Calculated properties

A Ga atom (bonded to 5 O; 3.73 Å from the defect) at an O vacancy (charge 0; the missing O was bonded to 1 Ga and 3 Zn; nearest metals Zn at 1.7 Å, Ga at 1.8 Å, Zn at 2.2 Å, Zn at 3.3 Å and Zn at 3.5 Å) in low-density amorphous structure of InGaZnO₄ at 5.53 grams per cubic centimetre was studied in HSE06 on r²SCAN geometries (remark: such values missed their lab check; a learned potential made the glass), where its C_Q(⁷¹Ga) equals -11.1 MHz.